Simulation summary

Task: estimate the HSE06-D3(BJ)//r²SCAN+rVV10 with a ωB97M-V cluster correction result for the etch step Br2(g) → Br (on a further Si) + Br (on a further Si), with the surface's Si-Si parted (the first reaction of Br2 near the Si-Si back bond of (*Si)SiF3; once the site has reacted with 2 F2) on Si(100)-(2×1), with one F on each dimer atom (1.18 nm² cell) (remark: not checked against measurements).
Answer: adsorption energy before reaction (negative if bound) -0.25 eV and reaction energy (from the separated reactants to the product) -2.88 eV

Task: estimate the RPBE//r²SCAN+rVV10 result for the reaction SiH2Cl2(g) → SiH2Cl* + Cl* (dissociative adsorption; SiH2Cl goes to the In adatom and Cl to the In rest atom) at an adatom and the nearest rest atom (bare In and bare In) on InN(0001)-(2×2)-In_ad, clean surface (slab model with a 1.30 nm² lateral cell) (remark: not checked against measurements; its electronic state is in doubt).
Answer: adsorption energy before reaction (negative if bound) 0.25 eV